DFT results

Cs3Rb4K2As3 (P-3m1) | hybrid DFT (HSE06) | bulk modulus calculated with the HSE06 hybrid functional 14 GPa | HSE06 shear modulus G 7 GPa | E (HSE06) 17 GPa